DFT results

Compound	Symmetry	Case	Functional	Remark	Result
BaSnS3	Pm-3m	-	DFT (PBEsol)	-	volume 25.2 Å³ per atom
FeInRh$_{2}$(110)	Fm-3m, no. 225	6.5-Å-thick slab	HSE06 hybrid DFT	-	work function φ 4.38 eV
MnNiSe$_{3}$	R-3, no. 148	-	PET-OMat-S (machine-learned potential)	-	formation energy -0.35 eV per atom
MgY3Sc3Se8	R-3m	neutral Y vacancy, 30-atom cell, from the pure elements	DFT (PBEsol)	-	ΔE$_{f}$ 2.03 eV
Ta2VRu5	Pbam	-	DFT (PBEsol)	-	Debye temperature Θ$_{D}$ from the average sound velocity 412.0 K
GaMn	R-3m, no. 166	lead-on-gallium substitution (Pb$_\text{Ga}$) (site 2 of 3), substituted fraction x = 1/13	HSE12s	-	density of electronic states g(E) within roughly 0.4 eV on either side of the Fermi level 0.415 states/eV per atom; spin polarisation of the electronic states near the Fermi level -25.85 %; maximum atom-resolved spin moment 4.103 μ_B
Al6N2P3As	Cm	O substituting for N (site 1 of 2), 1 in 6	HSE06 hybrid DFT	doubtful	calculated largest energy gap near the Fermi level 0.527 eV
Mo4NiCuAl10	Pmmm	-	r2SCAN meta-GGA	-	unit-cell parameter a 3.751 Å; lattice parameter b 7.499 Å; lattice parameter c 8.197 Å
La$_{4}$O$_{2}$Sn$_{3}$Sr$_{2}$	I4/mmm, no. 139	neutral vacant strontium site (Va$_\text{Sr}$), 33-atom host supercell	GAM	-	calculated highest occupied to lowest unoccupied eigenvalue gap 0.000 eV
AgBi$_{2}$LiSe$_{4}$	P2/m, no. 10	neutral silver on the bismuth site (Ag$_\text{Bi}$) (site 1 of 2), relative to the pure elements, supercell of 32 atoms	DFT (PBEsol)	-	ΔE$_{f}$ 1.30 eV
CoFe$_{2}$Mn$_{2}$(010)	Fmmm, no. 69	5.9-Å-thick slab	r2SCAN meta-GGA	-	density of electronic states g(E) within roughly 0.2 eV on either side of the Fermi level 0.846 states/eV per atom; spin polarisation of the electronic states near the Fermi level -55.97 %; maximum atom-resolved spin moment 4.034 μ_B
Ti4ZnGa11	P4mm	-	r2SCAN meta-GGA	-	unit-cell parameter a 3.836 Å; lattice parameter c 16.64 Å
Br$_{5}$Na$_{3}$Tl$_{2}$(100)	C2/m, no. 12	12.6-Å-thick slab	rev-vdW-DF2	-	calculated lowest direct bandgap 3.157 eV
Hf2ZrSnO8	P-42m	-	AM05	doubtful	m$_{h}$* (harmonic average over directions) 1.750 mₑ
AuPt$_{8}$	I4/mmm, no. 139	neutral oxygen in an interstitial position (O$_\text{i}$), Pt-rich environment, 27 atoms per supercell	DFT (PBEsol)	-	ΔE$_{f}$ 2.33 eV
Mn$_{2}$SiW	P4/mmm, no. 123	neutral manganese on the silicon site (Mn$_\text{Si}$), 32-atom host supercell	DFT (PBEsol)	doubtful: the moment doesn't fit the electron count, so bands are partly filled on this k-mesh	cell spin magnetic moment 1.674 μ_B; maximum atom-resolved spin moment 1.879 μ_B